First-principles data

compound  symmetry  case  experiment  method  remark  formation energy [eV per atom]
GePt₂SiTi₂  R3m  -  -  PET-OMat-S (machine-learned potential)  -  -0.91
MoPtSe₆Sn  R3  2D sheet, 1L  -  rev-vdW-DF2  -  -0.22
AlTaTe₄  P2/m  2D sheet, 1L  -  r²SCAN  doubtful: it includes the strain energy of another functional's geometry  -0.34
Bi₂O₆Sr  P3̄1m  -  -  r²SCAN+rVV10  -  -1.55
Ge2Si  I-4m2  -  -  SCAN  doubtful: it includes the strain energy of another functional's geometry  0.03
S₆TiZr  Pm  -  -  LDA  doubtful: it includes the strain energy of another functional's geometry  -1.29
Cl₂Cs₂I₄Sn  I4/mmm  -  -  GGA-PBEsol  -  -1.26
O₂Si  I4̄  -  O2Si (phase not stated): formation enthalpy = -910.9 kJ/mol (298 K)  AM05  doubtful: it includes the strain energy of another functional's geometry  -2.62
Hf₅Sc  P6̄2m  -  -  SevenNet-l3i5 (machine-learned potential)  -  -0.03
Al₄As₃P  Cm  -  -  PBE+D3  -  -0.51
Sc2AlGaN4  Cm  -  -  GGA-PBE  -  -1.18
AlInLa₂N₁₂Sc₈  C2/m  -  -  r²SCAN  -  -1.70
3R-MoS2  R3m  sheet, 1 layer  -  LDA  -  -1.06
Se₂Ta  C2/m  -  -  r²SCAN  doubtful: it includes the strain energy of another functional's geometry  -0.90
LaNaP₄Zn₄  P2/m  -  -  LDA  doubtful: it includes the strain energy of another functional's geometry  -0.59
In4SbAs3  I-42m  -  -  r²SCAN+SOC  doubtful: it includes the strain energy of another functional's geometry  -0.02